First-principles data

According to r2SCAN on HSE06 geometries, the Si-Mg pair (Si$_{\mathrm{Al}}$–Mg$_{\mathrm{Al}}$) in theta-alumina (charge -1, spin 1/2, on the Al site with 4 O at a mean 1.77 Å and the Al site with 6 O at a mean 1.93 Å, about C1 symmetry, nucleus: O with 1 Si at 1.71 Å and 2 Al at 1.82 to 1.84 Å, 1.71 Å from the atom with the most spin) (remark: this charge is never the stable one; in a test radical the isotropic part was over 25% off the all-electron value) has an isotropic ¹⁷O hyperfine constant A$_{iso}$ of -165 MHz and an A$_{dip}$(¹⁷O) (A∥ = A$_{iso}$ + 2A_dip) of -15.1 MHz.
According to PBEsol ΔSCF on HSE06 geometries, a Si atom (bonded to 1 B at 2.04 Å and 3 Si at 2.35 to 2.37 Å; bonded to the added B; 1.8 Å into the Si from the interface) at a Si dangling bond (backed by two Si and one O) with B in place of the Si (charge 0; 1.1 Å into the Si from the interface) in a stack of HfO2 on Si(001) (remark: atoms' shifts narrowly missed their lab check; one small model of the interface; the frozen core made Si's shifts 12% too large in test molecules) has a defect-induced shift in the Si 2p binding energy of the same atom of -0.03 eV, a Si 2p chemical shift due to initial-state effects, relative to the same atom in the defect-free system of -0.04 eV and a ΔE$_B$^final(Si 2p), screening term only, vs. the same atom without the defect of 0.01 eV.
According to r2SCAN molecular dynamics, one impact of a neutral 50 eV Ar atom on initially bare monoclinic HfO2(-111), after adding 10.7 HF per nm² (incident along the normal, on a line that passes 1.26 Å from H 0.3 Å below the top and 1.79 Å from F 0.2 Å below the top, slab at 0 K, depths below the host's highest atom, negative above it) (remark: one trajectory, not a mean) has a distance from the projectile to the nearest atom at 0.8 fs of 3.11 Å, a distance from the projectile to the nearest atom at 5 fs of 2.53 Å, a distance from the projectile to the nearest atom at 9.2 fs of 1.99 Å, a distance from the projectile to the nearest atom at 13.5 fs of 1.58 Å, a distance from the projectile to the nearest atom at 17.9 fs of 1.52 Å and a distance from the projectile to the nearest atom at 22.5 fs of 1.74 Å.
At the r²SCAN level, an O atom (bonded to 4 In; 3.60 Å from the defect) at interstitial H (charge +1; as a hydroxyl; nearest metals In at 2.6 Å, In at 2.8 Å, In at 2.8 Å, Ga at 3.3 Å and In at 3.6 Å) in a-InGaO (In:Ga = 2:1) (remark: not checked against measurements; a learned potential made the glass; without the cell's charged background, about 0.2 eV higher per unit of positive charge; with the core hole its sign may differ) shows an O 1s XPS binding energy shift (initial-state approximation) referenced to the mean of all O sites in the defect-free film of 0.24 eV and an initial-state oxygen 1s core-electron binding energy minus that of the same atom without the defect of -0.36 eV.
At the r2SCAN+rVV10//rev-vdW-DF2 level, the surface reaction (CH3)2NNH2(ads) → N(CH3)2(ads) + NH2(ads) on C6H6-covered Mo(110) (1.7 C6H6 per nm²) (1.75 nm² surface supercell) (remark: the same calculation in rev-vdW-DF2 missed its lab check on clean surfaces' barriers; the clean surface's cell may differ in width) shows a change in transition-state energy from the clean surface, with both energies relative to the gas of 0.34 eV.
According to r2SCAN with a full core hole, the O atom (of those within 4 Å) whose 1s level changes most at an O vacancy (charge 0) in low-density a-InGaZnO$_4$ (ρ = 5.53 g/cm³) (remark: such values missed their lab check; a learned potential made the glass; some sites may ionize in a larger cell; some sites include a lasting rearrangement of the glass) has a shift in the centre of gravity of the O K-edge absorption with respect to the same atom in the absence of the defect, mean across 32 sites of 0.02 eV, a change in centroid energy of an atom's O K-edge absorption on introducing the defect, lowest of 32 sites of -0.26 eV, a maximum signed shift among 32 sites of the O K-edge NEXAFS centroid from that of the same atom in the defect-free cell of 0.39 eV, a 1σ dispersion of the change in X-ray absorption centroid position at the oxygen K edge over 32 sites of 0.18 eV, an O K-edge XAS center-of-mass shift vs. the same atom with no defect (avg. of the 5 sites with 2 O–Ga and 1 O–Zn bonds) of 0.09 eV and an O K-edge XAS center-of-mass shift vs. the same atom with no defect (avg. of the 5 sites with 2 O–In and 1 O–Ga bonds) of 0.02 eV.
At the ωB97M-V//r2SCAN+rVV10 level, the reaction Zr(py)* + pyridine(g) → Zr(py)2* (py = pyridine) at a top Zr atom (originally bonded to 6 F) on amorphous ZrF4 (1.39 nm² cell) (remark: not checked against measurements; one site of one small amorphous model) shows a reaction energy for uptake of the ligand of -1.56 eV.
At the CCSD(T)//ωB97X-D3(BJ) level, cleavage of the NbCl$_5$–AsH$_3$ bond in gas-phase NbCl$_5$(AsH$_3$) (remark: not checked against measurements) shows a bond dissociation energy D_0 of 0.43 eV.
According to rev-vdW-DF2, CH$_3$N(a) → CH$_3$(a) + N(a) on the Pt(111) facet has a TS C···N distance (bond cleavage) of 1.94 Å, an abs(ν$_{imag}$) at the TS, rigid slab of 519 cm^-1, a net Bader charge of the adsorbate at the transition state of -0.40 e and a ZPE(TS) − ZPE(reactant state) of -0.10 eV.
According to HSE06, a S-for-O substitution in B1 magnesium oxide (charge +3, spin 1/2, about C1 symmetry, nucleus: O with 6 Mg at 2.12 to 2.28 Å, 2.51 Å from the atom with the most spin) (remark: this charge is never the stable one) has an isotropic ¹⁷O hyperfine constant A$_{iso}$ of -43.8 MHz, an A$_{dip}$(¹⁷O) (A∥ = A$_{iso}$ + 2A_dip) of -58.4 MHz, a ¹⁷O quadrupolar coupling constant C$_Q$ of -6.91 MHz, an asymmetry parameter of the electric-field-gradient (EFG) tensor of 0.30, a N↑ − N↓ in the atom's Voronoi cell of 0.364 electrons and a N$_s$↑ − N$_s$↓ in the atom's PAW sphere of 0.008 electrons.
According to r2SCAN+rVV10, the band of the O-H stretch of weakly hydrogen-bonded OH bonded to Si (one mode per cell) at the reacting site before the step O-H* + (O)2MoCl3* → (O)3MoCl2* + HCl (earlier: MoCl5 binds at O-H and loses Cl as HCl, then the grafted group loses Cl as HCl to another O-H) on SiO$_2$ (amorphous, surface OH: 4.1 nm⁻²) (simulation cell of 1.5 nm²) (remark: one small patch, and a learned potential made the glass; noisy force constants) has a Cartesian force constant of the bonded pair projected onto the bond axis of 48.8 eV/Å².
According to HSE06-D3(BJ)//r2SCAN+rVV10, the reaction Sc(CH3COO)* + F* + CH3COOH(g) → Sc(CH3COO)2* + HF(g) at a top Sc atom (originally bonded to 5 F) on fivefold-coordinated site on ScF$_3$(100) (cell area 1.62 nm²) (remark: not checked against measurements; a state may be metastable; includes a rearrangement of the surface) has a reaction energy for uptake of the ligand of -0.15 eV.